DFT results

[DFT (r2SCAN)] HfMoSn4 (I4/mcm): modulus of rigidity (G) = 64 GPa, Young's modulus (Y) = 161 GPa
[DFT (r2SCAN)] K2Pt2In (C2/m): net magnetization = 0.0 Bohr magnetons per atom